Computed values

| crystal | symmetry | case | functional | electron affinity [eV] | expt. |
|---|---|---|---|---|---|
| (1 0 0) GeSiN2O surface | P21 | 14.4 Å film | DFT-PBE | 3.9 | - |
| (11-20) B2AlAsSb2 surface | P3m1 | 7.6 Å film | DFT-PBE | 4.4 | - |
| (1 0 0) GaAl2SbAs2 surface | I-4m2 | 8.4 Å film | DFT-r2SCAN | 4.0 | - |
| (11-20) ordered PbTe0.5S0.5 surface | R-3m | 8.7 Å film | DFT-r2SCAN | 3.4 | - |
| (11-20) Hg4ZnSeTe4 surface | R3m | 6.7 Å film | DFT-r2SCAN | 4.1 | - |
| (11-20) PbSb2O6-type CaSb2O6 surface | - | 10.5 Å film | revTPSS | 5.2 | - |
| (1 1 0) anatase-type ZrO2 surface | I41/amd | 5.7 Å film | DFT-PBEsol | 2.8 | ZrO2 (phase not stated): electron affinity = 2.5 eV |
| (1 0 0) ordered Ge0.5Si0.5O2 surface | Pmn21 | 4.1 Å film | DFT-PBEsol | 6.7 | - |